Calculated properties

* Rb₂GdDyO₄ (P3̄m1): r2SCAN meta-GGA net magnetic moment excluding Dy 4f moments 0.00 μB per formula unit
* Tl2CeDySe4 (P2/m): r2SCAN+rVV10 net magnetic moment excluding Dy 4f moments 0.00 μB per formula unit